First-principles data

the gas-phase dissociative electron attachment e⁻ + InCl2(Me-amd) → InCl2⁻ + Me-amd, Me-amd: N,N'-dimethylacetamidinato / r²SCAN-D4//ωB97X-D3(BJ) (remark: not checked against measurements) / 0 K thermochemical threshold energy 0.06 eV
trimethylsilylated α-cristobalite SiO2(101) (2.4 OSiMe3/nm², 2.4 OH/nm²), C atom (in C4F6; bonded to F and 2 C, and to Si of the surface) of reacted hexafluorobutadiene (turned into C5H3F6 (with CH3 from the slab, on Si)), coverage 0.61 per nm² / HSE06 ΔSCF on r²SCAN+rVV10 geometries (remark: not checked against measurements; one of several forms of this termination; other products may be lower) / core-level C 1s binding-energy shift (relative to C bonded to 2 C and F in gaseous C4F6) -2.14 eV
clean W(110), tetrakis(dimethylamido)hafnium adsorbed on a full inhibitor layer of 2,2,6,6-tetramethyl-3,5-heptanedione (enol) (bound by Hthd → C11H19O2* + ½ H2; 1.3 per nm²), 1.48 nm² cell / transition-state theory on rev-vdW-DF2//r²SCAN+rVV10 (remark: not checked against measurements; with estimated vibrations) / log10(k_des/s⁻¹) for molecular desorption at 150 °C 11.9
CH2CHCH2* dissociation to CH2CH* + CH2* on NiSi2(111)-Si / RPBE//rev-vdW-DF2 (remark: not checked against measurements) / reaction energy at infinite separation of the adsorbed species 0.71 eV
clean Mo(110), W atom (in Cl3W; bonded to 3 Cl, and to 3 Mo of the surface) of the adsorbed product of the step WCl4* → WCl3* + Cl* (earlier: WCl5 dissociates at its bond to Cl), coverage 0.89 per nm² / RPBE ΔSCF on r²SCAN+rVV10 geometries (remark: not checked against measurements; the product may have lower forms; less sure for a transition metal in a compound) / ΔBE(W 4f7/2) vs. W bonded to 6 F in gas-phase WF6, after adding the work function Φ of the adsorbate-free surface -9.51 eV
wurtzite GaN with Sr on 25% of the cation sites and Ge on 25% of the cation sites, stress-free, one quasi-random Ga24Sr12Ge12N48 cell / LDA (remark: the same calculation in HSE06 missed its lab check) / calculated VBM–CBM gap (counting any defect levels) 0.33 eV
Hf0.5Zr0.5O2 (Pca2₁), (101) film at -1% biaxial strain, one quasi-random Hf16Zr16O64 cell / PBEsol (remark: not checked against measurements) / mean static k value at fixed strain 23.5 / εzz^S (static, z along the film normal) 23.2 / orientationally averaged ε∞ 5.33 / static dielectric tensor component ε11 at fixed strain, with 1 along the long axis a 20.9 / static dielectric tensor component ε22 at constant strain 25.3 / clamped static relative permittivity along the polar axis c 24.2
amorphous Ga-Zn oxide (Ga:Zn = 5:1), O atom (neighbours Ga at 1.84 Å (which has 3 O), Ga at 1.86 Å (4 O), Zn at 1.87 Å (4 O); 2.96 Å from the defect) at an O vacancy (charge 0; the missing O was bonded to 3 Ga; nearest metals Ga at 1.5 Å, Ga at 1.6 Å, Ga at 2.2 Å, Ga at 3.4 Å and Ga at 3.7 Å) / LAK on r²SCAN geometries (remark: such values missed their lab check; a learned potential made the glass) / NQCC C_Q for ¹⁷O 4.81 MHz / quadrupolar asymmetry parameter ηQ 0.45
an isolated pair of neutral Be atoms, lowest electronic state found, relative to the separate atoms / scalar-relativistic MP2 (remark: not checked against measurements) / interaction energy at a separation of 0.05 Å 3515.5 eV / interaction energy at a separation of 0.07 Å 2280.3 eV / interaction energy at a separation of 0.1 Å 1402.8 eV / interaction energy at a separation of 0.125 Å 1019.7 eV / interaction energy at a separation of 0.15 Å 777.5 eV / interaction energy at a separation of 0.2 Å 491.7 eV
MeSH adsorbed on amorphous HfO2 with 6.7 OH per nm², coverage 0.84 per nm², intact / r²SCAN+rVV10 (remark: one small patch, and a learned potential made the glass) / deformation energy of the substrate 0.13 eV / adsorbate deformation energy 0.01 eV / interaction energy of adsorbate and substrate frozen in their adsorbed geometries -1.00 eV / adsorption energy contribution from nonlocal vdW correlation -0.32 eV / adsorption ΔZPE 0.05 eV / highest harmonic ν̃ of the adsorbate 3146 cm⁻¹
Y-substituted m-phase HfO2 (P21/c) with an Y cation fraction of 12.5% and a compensating O-vacancy fraction of 3.12%, clamped to the polar phase's (111) plane at +2% biaxial strain, in its own lowest orientation, one quasi-random Hf28Y4O62 cell / r²SCAN+rVV10 / density (ρ) 9.688 g/cm^3 / effective infrared-active mode frequency 332 cm⁻¹
Mo(NH3)I adsorbed on the Mo/N-terminated (001) surface of β-Mo2N / rev-vdW-DF2 / net atoms-in-molecules (AIM) charge of the adsorbate -0.05 e / work function change upon adsorption at one adsorbate per 1.08 nm² -0.77 eV / highest unscaled harmonic adsorbate frequency ω_max 3440 cm⁻¹
ordered Hf0.5Zr0.5O2 (Pc), zirconium-site vacancy paired with silicon on the hafnium site, polar orthorhombic phase, Hf and Zr in alternate (001) planes, charge -4, C1 symmetry, atom: the defect's Si, with 4 O and 1 Hf as neighbours / r²SCAN / on-site force constant along the stiffest axis (all other atoms fixed) 57.0 eV/Å² / self-force constant along the middle principal axis with the rest of the lattice frozen 42.0 eV/Å² / smallest eigenvalue of the on-site force-constant matrix with all other atoms held fixed 28.6 eV/Å²
hydrogenated amorphous carbon (a-C:H) with 36% H (modelled as C96H54), one Ar atom, at one cell's bottleneck, in a ring of 24 C atoms, centred 1.72 Å from the nearest atom of the undisturbed glass, closest contact Ar to H 2.09 Å / rev-vdW-DF2 on r²SCAN+rVV10 geometries (remark: not checked against measurements; the glass is a bond-switching model) / Ea for permeation (highest transition state on the easiest route through the glass vs. the free gas) 1.68 eV / migration barrier from the lowest-energy site to the highest saddle point on the most favorable path through the glass 1.93 eV
cubic yttrium oxide (Ia-3), nitrogen on the oxygen site, charge +3, spin 1, about C1 symmetry, nucleus: Y with 6 O at 2.13 to 2.63 Å, 3.39 Å from the atom with the most spin / HSE06 (remark: this charge is never the stable one; the isotropic part lacks core polarization) / isotropic hyperfine constant a of yttrium-89 -2.23 MHz / axial component b of the ⁸⁹Y hyperfine tensor (where A∥ = a + 2b) -0.54 MHz
one Mn atom on a free-standing graphene membrane with an O-substituted one-ring nanopore (6 C atoms missing, 6 rim atoms replaced by O), where it lands / r²SCAN+rVV10 / Bader partial charge of manganese 1.25 e / local magnetic moment on the Mn atom from Hirshfeld partitioning 4.60 μB / total magnetic moment 5 μB / shortest Mn–O interatomic distance 1.93 Å / shortest Mn–C interatomic distance 2.03 Å
free pair of neutral silver and iridium atoms, lowest electronic state found, spin-unrestricted / scalar-relativistic ωB97M-V (remark: unlike r2SCAN's) / twice the total spin projection (2S_z) at 1.6 Å 0.00
titanium monosilicide (TiSi) (Pnma), freestanding (010) thin film (t = 0.18 nm), 1 atomic layer, 300 K, current along [001] / PBEsol on rescaled r²SCAN geometries (remark: not checked against measurements; partly reconstructed from the ideal cut; functionals differ widely on its moments) / Sharvin conductance per unit width with EF shifted by -0.2 eV 0.920 G₀/nm / Sharvin conductance per unit width with EF shifted by -0.1 eV 0.405 G₀/nm / Sharvin conductance per unit width with EF shifted by +0.1 eV 0.267 G₀/nm / Sharvin conductance per unit width with EF shifted by +0.2 eV 1.14 G₀/nm
reaction SiCH3* → CH3* + Si* on Si-terminated CoSi2(111) precovered with 16.1 Si per nm², 1.12 nm² cell / r²SCAN+rVV10//rev-vdW-DF2 (remark: not checked against measurements) / reaction energy at infinite separation of the adsorbed species -0.32 eV
aqueous cleavage of the Al-O bond of [C2H8AlO8]⁺ (SMILES O=C1[O][Al+:1](<-[OH2])(<-[OH2])(<-[OH2])(<-[OH2:2])[O]C1=O, between its mapped atoms) by water, 3 further explicit waters, in pure water, water exchange / r²SCAN-D4/SMD//B3LYP-D4 (remark: this method missed its lab check; ωB97M-V's barriers on metals are below measured ones) / ΔG‡(25 °C, largest rise from reactants or any earlier minimum) 36.3 kJ/mol / log10(k_Eyring/s⁻¹) per bond at 25 °C in pure water 6.4
vacant O site near the interface of the HfO2/SiO2 stack on the (110) face of Si, 4.8 Å into the amorphous HfO2 from interface 2, the first interface of SiO2 with HfO2, at a site bonded to 3 Hf / HISS (remark: one site in one model; not converged with the cell's size; a lower structure may be missing; the same calculation in HSE06 missed its lab check) / +2/+1 trap level above the silicon valence band edge 1.03 eV
gas-phase ligand exchange MoH2Cp2 + AlCl3 → MoH2CpCl + AlCpCl2 / transition-state theory with Eckart tunneling on ωB97M-V//ωB97X-D3(BJ) (remark: not checked against measurements; the pair may be trapped as a complex) / base-10 logarithm of the high-pressure-limit probability of reaction per collision at 100 °C -22.6 / base-10 logarithm of the high-pressure-limit probability of reaction per collision at 200 °C -17.4 / base-10 logarithm of the high-pressure-limit probability of reaction per collision at 300 °C -14.4 / base-10 logarithm of the high-pressure-limit probability of reaction per collision at 400 °C -12.9
silicon (Si) (Fd-3m), ordered As-for-Si substitution (1 per 32 Si sites), neutral Si31As cell of symmetry I-43m, in shear on (111) along [11-2], other stresses relaxed / r²SCAN / shear component of the Cauchy stress at an imposed shear strain of 21% 7.60 GPa / shear component of the Cauchy stress at an imposed shear strain of 24.5% 8.28 GPa / shear component of the Cauchy stress at an imposed shear strain of 28% 8.75 GPa / shear component of the Cauchy stress at an imposed shear strain of 31.5% 8.82 GPa / shear component of the Cauchy stress at an imposed shear strain of 35% 8.98 GPa / shear component of the Cauchy stress at an imposed shear strain of 38.5% 9.06 GPa
bare TiN(100), reaction Mo(cht)(CO)3 → C10H7MoO3* + H* (by C-H scission, on the surface's metal atoms; Mo(cht)(CO)3 = tricarbonyl(cycloheptatriene)molybdenum) at a full inhibitor layer of butanethiol (bound by BuSH → C4H9S* + ½ H2; 5.6 per nm²), 1.78 nm² cell / r²SCAN+rVV10 (remark: not checked against measurements; from a constrained structure, not a true saddle; other bonds change too; the inhibitors move aside, over an unknown barrier; the reference layer relaxed to a lower form) / saddle-point energy relative to the isolated reactants 6.53 eV / ETS(inhibited) − ETS(uninhibited), each at its best site 7.24 eV
gaseous RuCl3 / PBE0-D3(BJ) / energy of the sextet relative to the quartet 29.3 kJ/mol / energy of the doublet relative to the quartet 43.4 kJ/mol
zirconium-doped wurtzite Al0.75Sc0.25N (6.25% of the cation sites) with 2.08% compensating cation vacancies, (0001) film at -3% biaxial strain, one quasi-random Al32Sc12Zr3N48 cell / r²SCAN (remark: not checked against measurements) / unit-cell dimension a 3.180 Å / lattice parameter c 5.110 Å
surface-fluorinated α-Al2O3(0001), 15.3 F nm⁻², reaction AlBr* + F* + HBr(g) → AlBr2* + HF(g) at a top Al atom (originally bonded to 3 O and 3 F), 1.37 nm² cell / RPBE//r²SCAN+rVV10 (remark: not checked against measurements; a state may be metastable) / energy change on ligand uptake 2.00 eV
SiMe3(NEt2) adsorbed on bare Cu2O(111), coverage 0.81 per nm², intact / r²SCAN+rVV10 (remark: the surface is metastable, as it has a lower form) / shortest adsorbate–surface N–Cu distance 2.01 Å / maximum adsorption-induced Si–N bond length change 0.110 Å / maximum adsorption-induced C–N bond length change 0.052 Å / maximum adsorption-induced Si–C bond length change -0.018 Å
cristobalite-like germanium diselenide (I-42d), interstitial boron atom / r²SCAN+rVV10 (remark: the spin is unsure; a lower state may be missing) / unpaired-electron count n_unp at a net charge of 0 1 / unpaired-electron count n_unp at a net charge of -1 0.0 / μ_B in the PAW sphere at defect charge state q = 0 0.02 μB
titanium platinum silicide TiPtSi (Pnma), r2SCAN structure, axes b < a < c / HSE06 + Boltzmann transport with a constant mean free path (remark: the same calculation in r2SCAN missed its lab check) / 295 K Hall concentration (unsigned, from the mean Hall coefficient) 0.0857 ×10²² cm⁻³ / 295 K Hall mobility per nm of MFP 5.28 cm2/V·s
RhGa3 intermetallic (P42/mnm), r2SCAN structure / LAK / G/A (ballistic) across (001) 0.145 ×10¹⁵ S/m² / G/A (ballistic) across (100) 0.0979 ×10¹⁵ S/m² / G/A (ballistic) across (110) 0.0979 ×10¹⁵ S/m² / G/A (ballistic) across (101) 0.123 ×10¹⁵ S/m² / G/A (ballistic) across (111) 0.118 ×10¹⁵ S/m²
Si at the Σ11 (113)[1-10] symmetric tilt grain boundary in fcc Ir, substituting for Ir, 1.17 solute atoms per nm² / r²SCAN / minimum Si–Ir separation 2.44 Å / QTAIM (Bader) atomic charge of the Si solute 1.15 e / grain boundary expansion relative to the clean boundary, measured along the boundary normal -0.02 Å